Calculated properties

Formula, Symmetry, Case, Functional, Remark, Result
wurtzite Al0.75Sc0.25N containing 8.33 at.% lanthanum relative to total cations, -, "(0001) epitaxial film, biaxial strain of +3%, alloy modelled by one Al32Sc12La4N48 SQS, spatially uniform P reversal passing through hexagonal BN-like layers", r²SCAN, the same calculation in r2SCAN+rVV10 missed its lab check; real films switch at far lower fields, "intrinsic coercive field from max. dE/dP along the path, forward switching 18.3 MV/cm; backward-switching intrinsic E_c, from the steepest gradient of the energy–polarization path 17.3 MV/cm"
acid–base equilibrium [Ru(NH3)4(H2O)2]²⁺ ⇌ H⁺ + [Ru(NH3)4(OH)(H2O)]⁺ in aqueous medium, -, -, ωB97M-V/SMD//B3LYP-D4 with 12 explicit outer waters, this method missed its lab check; the method's mean absolute error on like measurements is 1.6 log units, acidity constant pK_a at 25 °C 9.1; standard reaction free energy ΔG° at 25 °C 52.1 kJ mol⁻¹
amorphous In-Ga-Zn oxide (In:Ga:Zn = 3:2:1), -, "O atom (bonded to 3 In; 3.10 Å from the defect) at an O vacancy holding two H (charge 0; as two H on metals; the missing O was bonded to 2 In, 1 Ga and 1 Zn; nearest metals Zn at 1.9 Å, Ga at 2.1 Å, In at 2.5 Å, In at 3.1 Å and In at 3.6 Å)", r²SCAN, not checked against measurements; a learned potential made the glass; with the core hole its sign may differ, initial-state chemical shift of the O 1s binding energy from its mean in the defect-free film -0.48 eV; initial-state ΔBE(O 1s) vs. the same atom without the defect 0.03 eV
otherwise H-terminated Si(001)-(2×1), -, "reaction SiH2Cl* + H* → SiH2* + HCl(g) (elimination from an adsorbed fragment; the group's Cl leaves with the other site's H, and its Si atom bonds to that site) at neighbouring atoms of two dimers in one row (Si-SiH2Cl and Si-H), surface supercell of 2.36 nm²", RPBE//r2SCAN+rVV10, not checked against measurements, "net reaction energy to the desorbed, separated products 1.69 eV; reaction energy with products still adsorbed 1.80 eV; product desorption energy -0.11 eV"
an extra F atom in amorphous MoN, -, "mean over cells, without zero-point energy", RPBE on rescaled r2SCAN geometries, "not checked against measurements; a most stable site has a host atom moved to another place, and a lower one may have been missed; a learned potential made the glass", solution energy per atom at the most stable site relative to F2 gas -2.65 eV
HfZrO4, Pc, "F on O's site next to interstitial H, polar orthorhombic phase, Hf and Zr in alternate (001) planes, charge -2, on the O site with 2 Zr at 2.04 to 2.16 Å and 1 Hf at 2.13 Å, atom: Zr with 1 H at 1.92 Å, 6 O at 2.16 to 2.88 Å and 1 F at 2.24 Å, 1.9 Å from the defect", HSE06 ΔSCF on r2SCAN geometries, "such values missed their lab check, which had only other elements", ΔBE(Zr 3d) vs. defect-free bulk -2.22 eV
Sc-for-Li substitution at a (11-20)-plane 180° domain wall in the R3c phase of LiNbO3, -, "Y wall, defect charge +2, fractional position (0.25, 0.25, 0.25) in the non-polar parent's rhombohedral cell, areal density one defect per 82 Å²", r2SCAN on r2SCAN+rVV10 geometries, not checked against measurements, intrinsic domain-wall motion barrier (no defect) for the same wall area 0.214 eV
gaseous CH2ClCH2Cl, -, "name: 1,2-dichloroethane", PBE0-D3(BJ)//ωB97X-D3(BJ), not checked against measurements, "EA (adiabatic, anion made up of loosely associated fragments) 0.55 eV; VDE (fragmented anion, loosely held together) 3.33 eV"
gaseous Al(dmae), -, name: (2-dimethylaminoethoxo)aluminium, ωB97X-D3(BJ), -, Hirshfeld charge q(Al) 0.08 e; Hirshfeld charge on the 2-dimethylaminoethoxo ligand -0.08 e
pseudomorphic Fe film on Pt(100), -, film thickness 1 ML, r2SCAN+rVV10, -, "work function 4.51 eV; shortest bond from the contact layer to a substrate Pt atom 2.61 Å; average Bader charge of the first-layer atoms 0.48 e; top-layer spin magnetic moment per atom (Hirshfeld, absolute value) 3.24 Bohr magnetons; top-layer d-band center, ε_d − E_F -1.47 eV"
outward diffusion of H at the stepped Ru(10-15) surface, -, "1.0 H atoms/nm², from its most stable site up to 2.15 Å deep to that on the surface", BEEF-vdW on rescaled rev-vdW-DF2 geometries, -, "effective barrier for the overall process, ZPE not included 0.26 eV"
OSG (SiCOH) with one methyl group per three Si atoms (modeled as Si30C10O55H30), -, "one CO molecule, closest guest–host pair C···H at 2.41 Å, in one cell's bottleneck centred 0.71 Å from the nearest atom of the glass without the guest", r2SCAN on r2SCAN+rVV10 geometries, not checked against measurements; the glass is a bond-switching model; the gas only turns or shifts at the saddle; a lower path may be missing, "gas permeation barrier, taken as the maximum insertion energy along the easiest path through the glass with respect to the free gas 0.70 eV; percolation barrier for diffusion through the glass, measured from the deepest site 0.76 eV"
gaseous [Ge(OMe)2]2, -, -, PBE0-D3(BJ), -, "closest Ge-O separation between the central atom and its ligands 1.793 Å; d_max(Ge-O), center to ligand 2.011 Å; IAO atomic charge at the Ge centre 0.80 e; Q_Bader of the central Ge 1.34 e; distance between the two central atoms 3.176 Å"
Σ27 (115)[1-10] symmetric tilt grain boundary in CsCl-type NiAl, -, -, PBEsol + Landauer transport, the same calculation in r2SCAN missed its lab check on pure metals' clean boundaries, area-normalized resistance 0.687 fΩ m²; electron reflection coefficient R (mean) 40.7 %; Landauer conductance divided by cross-sectional area 0.5927 ×10¹⁵ S/m²
amorphous In-Ga-Zn-O (In:Ga:Zn = 2:3:1), -, "O atom (bonded to 1 In and 2 Ga; 2.82 Å from the defect) at an O vacancy holding one H (charge -1; as H on metal; the missing O was bonded to 2 In, 1 Ga and 1 Zn; nearest metals In at 1.5 Å, In at 1.8 Å, In at 2.6 Å, In at 2.8 Å and Ga at 3.4 Å)", r²SCAN, "not checked against measurements; a learned potential made the glass; metals trap two of the electrons, and in HSE06 such forms are almost never as stable as charge +1; without the cell's charged background, about 0.2 eV higher per unit of positive charge; with the core hole its sign may differ", initial-state chemical shift of the O 1s binding energy from its mean in the defect-free film 0.08 eV; initial-state ΔBE(O 1s) vs. the same atom without the defect 0.12 eV
a-Al2O3/a-SiO2 stack, -, "interstitial H (charge -1; 5.4 Å into the amorphous Al2O3 from the interface; nearest its centre are H at 0.0 Å, Al at 1.6 Å and Al at 1.9 Å) in a stack", PBEsol on HSE06 geometries, atoms' shifts narrowly missed their lab check; one small model of the interface; includes a wider rearrangement of the stack; atoms move off their sites, "initial-state O 1s core-level shift (CLS) in binding energy due to the defect for a single atom at 3.2 Å from its centre (higher in value of 2 inequivalent sites there) -0.06 eV; initial-state Al 2p BE with the defect minus that without it, for one atom 3.3 Å from the defect center -0.62 eV; initial-state O 1s BE with the defect minus that without it, for one atom 3.5 Å from the defect center -0.81 eV; initial-state Al 2p BE with the defect minus that without it, for one atom 3.6 Å from the defect center -0.65 eV"
Mo(110) surface with a 1/2 ML (2×1) oxygen overlayer in threefold sites, -, "N atom (bonded to O, and to 3 Mo of the surface) of intact adsorbed NO, coverage = 0.89/nm2", r2SCAN ΔSCF on r2SCAN+rVV10 geometries, not checked against measurements; a bond of the surface opens, "N 1s BE shift from N with 3 bonded H neighbors in NH3 vapor (WF of the adsorbate-free surface added) -2.22 eV; N 1s BE shift due to initial-state effects, relative to N with bonds to 3 H in NH3 vapor, with the adsorbate-free surface's WF added 3.23 eV; core-hole screening part of ΔE_B(N 1s) relative to N coordinated by 3 H in NH3(g), with the adsorbate-free work function Φ added -5.45 eV"
octafluorocyclobutane adsorbed on bare amorphous InGaZnO4, -, molecularly adsorbed at 0.86 per nm², r2SCAN+rVV10, "one small patch, and a learned potential made the glass", smallest interatomic distance between non-bonded adsorbate F and surface Zn atoms 2.88 Å; largest C-F bond length change upon adsorption 0.013 Å; largest Δd(C-C) on adsorption 0.011 Å
loss of a C atom from CCCC* to give CCC* + C* on an Al-terminated θ-CuAl2(001) slab, -, -, r2SCAN+rVV10//rev-vdW-DF2, not checked against measurements; the surface itself rearranges, reaction energy at infinite separation of the adsorbed species 0.33 eV
α-gallium oxide, -, "Li in an interstitial position (Li_i), N_defect = 1e20 cm^-3, charge state +1, free-carrier scattering omitted", PBEsol (partly with r2SCAN force constants) + T-matrix and Boltzmann transport, the same calculation in r2SCAN missed its lab check on dopants that give free carriers; the defect's scattering is probably a little low, mean inverse phonon lifetime at 1.5 THz from defect-induced force-constant changes alone 0.68 ns⁻¹; mean inverse phonon lifetime at 2 THz from defect-induced force-constant changes alone 2.2 ns⁻¹; mean inverse phonon lifetime at 3 THz from defect-induced force-constant changes alone 19 ns⁻¹; mean inverse phonon lifetime at 4 THz from defect-induced force-constant changes alone 59 ns⁻¹; mean inverse phonon lifetime at 6 THz from defect-induced force-constant changes alone 52 ns⁻¹; mean inverse phonon lifetime at 8 THz from defect-induced force-constant changes alone 95 ns⁻¹
Lu-doped monoclinic Hf0.5Zr0.5O2 (P21/c) with Lu on 18.8% of cation sites and charge-compensating vacancies on 4.69% of O sites, -, "stress-free, Hf13Zr13Lu6O61 SQS supercell, one configuration", r2SCAN+rVV10, the monoclinic phase is strongly distorted, mean Born dynamical charge of Lu 3.84 e; mean Born dynamical charge of Hf 5.07 e; mean Born dynamical charge of Zr 5.13 e; mean Born dynamical charge of O -2.55 e
"disordered RuO2 layer on Ru(0001), with 3.8 OH per nm² (a model of ruthenium's native oxide)", -, "tetrakis(dimethylamido)hafnium adsorbed on a full inhibitor layer of (dimethylamino)trimethylsilane (bound by SiMe3(NMe2) + H* → SiC3H9* + C2H7N; 2.5 per nm²), less one molecule per cell,, 1.57 nm² cell", transition-state theory on rev-vdW-DF2//r2SCAN+rVV10, not checked against measurements; its electronic state is in doubt; one patch of a glass that a learned potential made; with estimated vibrations, Arrhenius E_a for molecular desorption at 250 °C 0.73 eV; log10(k_des/s⁻¹) for molecular desorption at 150 °C 10.4; log10(k_des/s⁻¹) for molecular desorption at 250 °C 12.1
Sc(acac) adsorbed on Al/Sc-terminated Al3Sc(111), -, acac: acetylacetonate, optB88-vdW//rev-vdW-DF2, the same calculation in rev-vdW-DF2 missed its lab check, "formation energy relative to Sc(s), CH4(g), H2O(g) and H2(g) 1.75 eV"
the reaction Ti(NH3)I4* → Ti(NH3)I3* + I* on N/Ti-terminated TiN(100), -, -, optB88-vdW//rev-vdW-DF2, the same calculation in rev-vdW-DF2 missed its lab check, "intrinsic activation energy of the surface step, from the adsorbed reactant 0.48 eV"